Compound; System; Functional; Remark; Result
bare Ru(0001) surface; band of the C-O stretch of O bonded to C and Cu (one mode per cell) at the reacting site after the step Cu(acac)2 → Cu(acac)* + acac*, 1.0 nm² cell; r2SCAN+rVV10; "such values missed their lab check in r2SCAN+rVV10; the product may have lower forms"; "band position (harmonic approximation) 1526 cm⁻¹; harmonic frequency with H replaced by D 1503 cm⁻¹"
H/Si(110) (H-capped everywhere but the reacting site); gain peak (mostly the Ge-H stretch of GeH bonded to Ge and two Si) in the infrared difference spectrum (after less before, reacting groups only, field normal to the surface, 20 cm-1 line width) of the step GeH4(g) → GeH3* + H* (at two bonded surface atoms (bare Ge and bare Ge)), 1.3 nm² cell; r2SCAN+rVV10; the product may have lower forms; band position (harmonic approximation) 2056 cm⁻¹
hydroxylated α-cristobalite SiO2(101) (single silanols, 4.9 OH/nm²); "band of the Hf-O stretch of O bonded to Hf and Si (mixed with the symmetric Si-Cl stretch of Cl bonded to Si; skeletal bend at Si bonded to three Cl and O; one mode per cell) at the reacting site after the step Hf-O-H* + SiCl4 → Hf-O-SiCl3* + HCl (earlier: HfCl4 binds at O-H and loses Cl as HCl, then H2O replaces the grafted group's Cl with OH, releasing HCl (three times)), 1.6 nm² cell"; rev-vdW-DF2; "such values missed their lab check in r2SCAN+rVV10; the product may have lower forms"; band position (harmonic approximation) 552 cm⁻¹
β-Si3N4(0001) with 6.0 NH2 and 6.0 NH per nm²; "band of the skeletal bend at C bonded to Mo and O (mixed with the skeletal bend at Mo bonded to five C and N; one mode per cell) at the reacting site after the step Mo(CO)6 → Mo(CO)5* + CO, 1.5 nm² cell"; rev-vdW-DF2; "such values missed their lab check in r2SCAN+rVV10; the product may have lower forms"; band position (harmonic approximation) 472 cm⁻¹
bare Mo(110) surface; band of the symmetric C-H stretch of CH3 bonded to C (2 modes per cell) at the reacting site after the step Ru(dmbd)(CO)3 → Ru(dmbd)(CO)2* + CO* (dmbd = 2,3-dimethylbutadiene), 1.1 nm² cell; rev-vdW-DF2; "such values missed their lab check in r2SCAN+rVV10; the product may have lower forms"; harmonic band position averaged over modes with intensities as weights 2928 cm⁻¹
clean alpha-Al2O3 (0001); "band of the rock of CH3 bonded to Si (the highest in wavenumber of 4 such; 3 modes per cell) at the reacting site after the step SiMe3Cl → SiMe3* + Cl*, 1.4 nm² cell"; r2SCAN+rVV10; "such values missed their lab check in r2SCAN+rVV10; other bonds also changed, which the equation doesn't show; the product may have lower forms"; "harmonic band position averaged over modes with intensities as weights 860 cm⁻¹; harmonic frequency with H replaced by D 729 cm⁻¹"
hydroxylated monoclinic HfO2(-111), with 2.3 terminal OH and 2.3 bridging OH per nm²; "band of the Hf-O stretch of O bonded to Hf and Mo (mixed with the antisymmetric Hf-O stretch of O bonded to three Hf and Mo; the higher in wavenumber of 2 such; 2 modes per cell) at the reacting site after the step O-H* + O-MoO2Cl* → (O)2MoO2* + HCl (earlier: MoO2Cl2 binds at O-H and loses Cl as HCl), 1.3 nm² cell"; rev-vdW-DF2; "such values missed their lab check in r2SCAN+rVV10; other bonds also changed, which the equation doesn't show; the product may have lower forms; less sure, as it couples to atoms that were held"; harmonic band position averaged over modes with intensities as weights 516 cm⁻¹
wurtzite GaN; Be_Ga–Sc_Ga, charge 0, Cs symmetry, local vibrational mode: the 2nd highest of 5; r2SCAN meta-GGA; -; harmonic wavenumber ν̃ 788 cm⁻¹
diamond-cubic Ge; Al_Ge–N_Ge, at the measured lattice, charge -2, Cs symmetry, local vibrational mode: the 2nd highest of 5; HSE06 hybrid DFT; the cell may be too small; harmonic wavenumber for a supercell of 64 lattice sites with single-k-point sampling 601 cm⁻¹
a-InGaZnO4 terminated by OH at an areal density of 6.9 nm⁻²; "band of the twist of SiH2 bonded to N and O (mixed with the C-C stretch of CH3 bonded to C; one mode per cell) at the reacting site before the step O-SiH2(NHtBu)* + H2O → O-SiH2(OH)* + tBuNH2 (earlier: SiH2(NHtBu)2 binds at O-H and loses NHtBu as tBuNH2), 1.2 nm² cell"; r2SCAN+rVV10; "such values missed their lab check in r2SCAN+rVV10; one small patch, and a learned potential made the glass"; band position (harmonic approximation) 810 cm⁻¹